Calculated properties

formula & case & observed & method & remark & ω_max(Γ) [cm^-1] \\
\hline
rutile-type F2Zn & +3% axial strain in the [001] direction & unstrained F2Zn (rutile, P42/mnm): highest zone-centre phonon 522 cm⁻¹ (single crystal, B2g mode) & PBE & without LO-TO splitting & 485 \\